First-principles data

At the MACE-MPA-0 (machine-learned potential) level, ScGaAlN3 (Imm2) shows a shear modulus (Hill average) of 106.5 GPa, a Young's modulus (Hill average) of 274.1 GPa, a Poisson's ratio (Hill average) of 0.286, a longitudinal speed of sound in a polycrystal of 8.358 km/s, a transverse speed of sound in a polycrystal of 4.575 km/s and an elastic Debye temperature of 705.3 K.